Computed values

CsCd₄P₃ (#123) | HSE12s | calculated largest E_g near the Fermi energy 1.194 eV | calculated HOMO-LUMO gap 1.194 eV
BaAg₂SiSe₂Te₂ (#42) | DFT (PBEsol) (remark: doubtful: the gap is so narrow that the bands may be inverted) | hole effective mass (harmonic mean over directions) 0.346 m_0
AlB2-type chromium diboride(10-11), film 9.6 angstroms in thickness | DFT-LDA (remark: doubtful: it includes the strain energy of another functional's geometry) | surface energy per unit area 1.6 J/m²
Sr₂AgGa₄Ge₃ (#21), Si-for-Ga substitution (Si_Ga) (site 2 of 3), 1 in every 12 substituted | DFT (r2SCAN) | substitution energy 0.8 eV
MgAg₂GeSe₄(100) (#82), film 14.8 angstroms in thickness | hybrid DFT (HSE06) | electron affinity (EA) 4.9 eV
Rb₂CaSn₂Se₄(010) (#12), film 8.3 angstroms in thickness | mBEEF | electron affinity (EA) 3.0 eV
Y4ZnGa3 (Imm2), (100) surface, 4.0 Å film | DFT (PBEsol) | calculated band-gap energy 0.0 eV
ZnO (Pbca), neutral Zn vacancy, 32-atom cell | DFT (r2SCAN) | M_tot per cell 1.92 μB | maximum spin magnetic moment on a single atom 0.283 μB
Hf₃S₂SeTe₃ (#157), freestanding sheet, 1L | r2SCAN+rVV10 | electron affinity (EA) 4.7 eV
ZrPd6Zn (P4/mmm), neutral Zn vacancy, 32-atom cell | DFT (PBEsol) | density of electronic states g(E) within roughly 0.4 eV on either side of the Fermi level 0.726 states/eV per atom
SnSi₆ (#12), neutral Li interstitial (Liᵢ), 42-atom simulation cell, Sn-rich chemical potentials | DFT (PBEsol) | E_f -0.1 eV
Hf₆AgSb₂, (10-10)-oriented film, ~13 Å thick, indexed on the ordered crystal's axes | DFT (r2SCAN) | density of electronic states g(E) within roughly 0.2 eV on either side of the Fermi level 0.804 states/eV per atom